First-principles data

Task: estimate the r2SCAN result for Ta$_{4}$W$_{5}$ (#139).
Answer: heat of formation -0.07 eV per atom

Task: estimate the r²SCAN+D3(BJ) result for a substitutional rhenium impurity at the silver site in chalcopyrite AgInSe$_{2}$ (1 in 10) (remark: doubtful: the moment doesn't fit the electron count, so bands are partly filled on this k-mesh).
Answer: total spin moment per cell 1.75 μB and largest local magnetic moment (spin contribution) 0.840 μB

Task: estimate the PBEsol result for a neutral niobium-on-molybdenum antisite (next to 3 C and 3 N) in NbMo$_{3}$C$_{2}$N$_{2}$ (#187) (32-atom cell).
Answer: density of states within about 0.4 eV of the Fermi energy 0.266 states/eV per atom

Q: What does PBEsol give for a substitutional silicon impurity at the sulfur site in stannite Cu$_{2}$CdSnS$_{4}$ (1 in 16)?
A: The calculated electronic gap between occupied and empty levels is 0.000 eV.

Q: What does MS2 give for a (010)-oriented ordered AlAs$_{0.6}$Sb$_{0.4}$ surface (#8) (6.2 Å film)?
A: The EA is 4.97 eV.

Task: estimate the r2SCAN result for a substitutional cesium impurity at the potassium site in K$_{2}$AuMnBr$_{6}$ (#2) (1 in 6).
Answer: calculated electronic gap between occupied and empty levels 0.568 eV

As measured, SrY2O4 (Pnma) has a density of 5.28 g/cm³ (ceramic, 298 K, bulk density of sintered sample, 98.8% dense).
Q: What does HSE06 give for SrY$_{2}$O$_{4}$ (#227)?
A: The lattice constant a is 9.762 Å, the D$_{calc}$ is 4.704 g/cm³, the avg. NN distance r$_{NN}$ is 2.303 Å and the average bond length from Sr to its 4 closest atoms is 2.403 Å.

Q: What does SevenNet-0 (machine-learned potential) give for a substitutional phosphorus impurity at the oxygen site in cubic ReO$_{3}$ (1 in 24)?
A: The ΔE$_{sub}$ is 3.91 eV.